First-principles data

Crystal; Symmetry; Method; Result; experiment
Ta2SiP; P4mm; DFT (PBEsol); "C13 128.9 GPa; C33 309.9 GPa; C44 81.92 GPa; direction-averaged Drude plasma frequency 4.441 eV; in-plane Drude plasma frequency 4.956 eV; ħω_p,c 3.170 eV"; -
Ti2ZnN; R-3m; DFT (PBEsol); "C13 102.2 GPa; C33 245.8 GPa; C44 69.74 GPa; direction-averaged Drude plasma frequency 3.918 eV; in-plane Drude plasma frequency 4.001 eV; ħω_p,c 3.748 eV"; -
LaAlB₂O₆; R3̄; DFT (PBEsol); "C13 108.1 GPa; C33 174.4 GPa; C44 45.21 GPa; νH 0.338; speed of sound (longitudinal, polycrystalline) 7.268 km s⁻¹; transverse wave speed cT in a polycrystalline solid 3.598 km s⁻¹"; -
YMn₂O₆; P3̄1m; r2SCAN meta-GGA; "C13 119.7 GPa; C33 214.2 GPa; C44 76.26 GPa; largest single-site spin moment (m_max) 2.297 μ_B; νH 0.328; speed of sound (longitudinal, polycrystalline) 7.348 km s⁻¹"; -
YNiAgZn; R3m; DFT (PBEsol); "C13 65.27 GPa; C33 98.50 GPa; C44 34.34 GPa; νH 0.340; speed of sound (longitudinal, polycrystalline) 4.208 km s⁻¹; transverse wave speed cT in a polycrystalline solid 2.072 km s⁻¹"; -
D022 MoNi₃; -; DFT (PBEsol); "C13 204.8 GPa; C33 363.4 GPa; C44 152.4 GPa; direction-averaged Drude plasma frequency 4.485 eV; in-plane Drude plasma frequency 5.202 eV; ⟨ρλ⟩ (orientational average) 8.630 10⁻¹⁶ Ω m²"; -
Ag₂RbPS₄; I4̄2m; DFT (PBEsol); "C13 34.26 GPa; C33 43.08 GPa; C44 12.63 GPa; νH 0.357; speed of sound (longitudinal, polycrystalline) 3.890 km s⁻¹; transverse wave speed cT in a polycrystalline solid 1.832 km s⁻¹"; -
InGa₃Te₂Se₂; R3m; HSE06+D3(BJ); "C13 14.24 GPa; C33 43.82 GPa; C44 15.53 GPa; νH 0.232"; -
BaHN; I4mm; DFT (PBEsol); "C13 28.09 GPa; C33 102.8 GPa; C44 8.00 GPa; νH 0.335; speed of sound (longitudinal, polycrystalline) 3.904 km s⁻¹; transverse wave speed cT in a polycrystalline solid 1.947 km s⁻¹"; -
MgSc₂Zr; P4/mmm; HSE06 hybrid DFT; "C13 48.10 GPa; C33 75.30 GPa; C44 68.55 GPa; νH 0.239; speed of sound (longitudinal, polycrystalline) 5.577 km s⁻¹; transverse wave speed cT in a polycrystalline solid 3.266 km s⁻¹"; -
TeAsCl; P6₃mc; rVV10; "C13 20.53 GPa; C33 43.21 GPa; C44 15.87 GPa; νH 0.270"; -
MgAg₂SnS₄; P4̄2m; SOGGA; "C13 56.54 GPa; C33 75.86 GPa; C44 20.99 GPa; νH 0.391; speed of sound (longitudinal, polycrystalline) 4.326 km s⁻¹; transverse wave speed cT in a polycrystalline solid 1.832 km s⁻¹"; -
RbKCaH₄; I4mm; DFT-LDA; "C13 13.52 GPa; C33 52.30 GPa; C44 10.67 GPa; νH 0.263; speed of sound (longitudinal, polycrystalline) 4.548 km s⁻¹; transverse wave speed cT in a polycrystalline solid 2.580 km s⁻¹"; -
VNbO₅; P4/nmm; PBEsol+U+D3(BJ)-ATM; "C13 43.56 GPa; C33 38.52 GPa; C44 30.70 GPa; νH 0.273"; -
Sc₂In₂AlN₅; R3m; DFT (PBEsol); "C13 101.4 GPa; C33 402.6 GPa; C44 99.90 GPa; νH 0.260; speed of sound (longitudinal, polycrystalline) 7.640 km s⁻¹; transverse wave speed cT in a polycrystalline solid 4.351 km s⁻¹"; -
ZnAg₂TiS₄; I4̄; DFT (PBEsol); "C13 64.71 GPa; C33 82.90 GPa; C44 15.99 GPa; νH 0.408; speed of sound (longitudinal, polycrystalline) 4.479 km s⁻¹; transverse wave speed cT in a polycrystalline solid 1.762 km s⁻¹"; -
Mg₂CdZn₂Se₅; I4̄m2; DFT (PBEsol); "C13 46.78 GPa; C33 71.73 GPa; C44 24.92 GPa; νH 0.345; speed of sound (longitudinal, polycrystalline) 4.178 km s⁻¹; transverse wave speed cT in a polycrystalline solid 2.033 km s⁻¹"; -
ZnAu₂Al; P4/mmm; HSE06 hybrid DFT; "C13 125.8 GPa; C33 138.5 GPa; C44 51.00 GPa; νH 0.416; speed of sound (longitudinal, polycrystalline) 3.570 km s⁻¹; transverse wave speed cT in a polycrystalline solid 1.355 km s⁻¹"; -
Sr₂BaAl; P4mm; vdW-DF; "C13 17.08 GPa; C33 20.22 GPa; C44 13.85 GPa; νH 0.302; speed of sound (longitudinal, polycrystalline) 3.111 km s⁻¹; transverse wave speed cT in a polycrystalline solid 1.658 km s⁻¹"; -
Sc₂AsSe; P4/mmm; DFT (PBEsol); "C13 26.64 GPa; C33 229.4 GPa; C44 42.11 GPa; direction-averaged Drude plasma frequency 4.702 eV; in-plane Drude plasma frequency 4.655 eV; ħω_p,c 4.794 eV"; -
Mg2TiAl; P4/mmm; DFT (PBEsol); "C13 41.51 GPa; C33 132.4 GPa; C44 66.76 GPa; direction-averaged Drude plasma frequency 3.836 eV; in-plane Drude plasma frequency 4.114 eV; ħω_p,c 3.208 eV"; -
LiNbO3-type MgTiO₃; -; DFT (PBEsol); "C13 99.36 GPa; C33 266.7 GPa; C44 74.62 GPa; νH 0.289; speed of sound (longitudinal, polycrystalline) 8.528 km s⁻¹; transverse wave speed cT in a polycrystalline solid 4.649 km s⁻¹"; MgTiO3 (ilmenite structure, R-3): longitudinal speed of sound 8.38 km/s (polycrystal), transverse speed of sound 4.49 km/s (polycrystal)
Cu₂ZnZrSe₄; I4̄; DFT (PBEsol); "C13 63.22 GPa; C33 87.38 GPa; C44 14.54 GPa; νH 0.411; speed of sound (longitudinal, polycrystalline) 3.974 km s⁻¹; transverse wave speed cT in a polycrystalline solid 1.542 km s⁻¹"; -
AlGeO₃; P3̄1m; DFT (PBEsol); "C13 66.08 GPa; C33 197.1 GPa; C44 43.71 GPa; νH 0.277; speed of sound (longitudinal, polycrystalline) 7.423 km s⁻¹; transverse wave speed cT in a polycrystalline solid 4.120 km s⁻¹"; -